Cr7Ir (P4/mmm) by DFT-PBEsol (remark: doubtful) -> formation energy from the elements 0.03 eV atom⁻¹